Computed values

SiO₂ on (110)-oriented Si, mean line of the regular Si atoms inside the amorphous SiO2 in a stack by HSE06 ΔSCF (remark: one small model of the interface; the frozen core made Si's shifts 12% too large in test molecules; includes this model's interface dipole) → core-level Si 2p binding-energy shift (relative to the mean line inside the Si) 3.90 eV